Computed values

Compound & Symmetry & Method & Result \\
\hline
AgSb2F11 & I4/mcm, No. 140 & r²SCAN shifted to the HSE06 gap & refractive index n (λ → ∞) 1.48; clamped-ion dielectric permittivity ε(∞) 2.18; refractive index at 589 nm 1.49; long-wavelength birefringence 0.003; birefringence at a wavelength of 589 nm 0.002; Abbe's number 41 \\
Ca8Mg2Pt & C2/m & r²SCAN & abs. cross section per particle volume (small sphere in water, 400–700 nm) 56 μm²/μm³; abs. cross section per particle volume (small sphere in water, 700–1350 nm) 5.9 μm²/μm³ \\